Calculated properties

Na(O2)F2 (#2)
functional: r2SCAN+rVV10
electron mass within layers: 5.0 m_e
electron density of states mass: 5.4 m_e
effective density of conduction states at 300 K: 3.1e+20 per cm³
distance to the next conduction band of its spin: 0.62 eV
hole mass: 2.3 m_e
hole mass within layers: 4.5 m_e

Y3Ni2PdAl3 (P-62m)
functional: r2SCAN
mean Bader charge (Y): 1.57 e
mean Bader charge (Ni): -1.72 e
mean Bader charge (Pd): -2.95 e
mean Bader charge (Al): 0.56 e

Rb5Zr2F13 (#12)
functional: r2SCAN
field gradient Vzz (Zr): 5.41 ×10²¹ V/m²
field gradient's asymmetry (Zr): 0.86
quadrupole coupling size (Zr): 23.0 MHz
highest NQR line (Zr): 6.23 MHz

MnSnVF6 (#163)
functional: r2SCAN+U
mean Bader basin volume (Mn): 10.1 Å³
mean Bader basin volume (Sn): 20.2 Å³
mean Bader basin volume (V): 10.5 Å³
mean Bader basin volume (F): 15.5 Å³

TiFeNi6 (#123)
functional: r2SCAN
computed band gap: 0.00 eV

Cs2H2SiP4O14 (P-1)
functional: r2SCAN
elastic constant (C11): 61.2 GPa
elastic constant (C12): 19.1 GPa
elastic constant (C13): 14.0 GPa
elastic constant (C22): 61.2 GPa
elastic constant (C23): 12.9 GPa
elastic constant (C33): 38.4 GPa

SmFeB4 (Pbam)
functional: r2SCAN
mean interband ε2 from 800 to 2500 nm: 27

Cs3K2AgBi2 (#166)
functional: r2SCAN+rVV10 shifted to the HSE06 gap
refractive index at 589 nm (across c): 3.49
refractive index at 589 nm (along c): 4.56